Simulation summary

Q: What does rVV10 give for a neutral In vacancy (site 1 of 4) in In2SeS [Imm2] (32-atom cell, from the pure elements)?
A: The formation energy is 2.47 eV.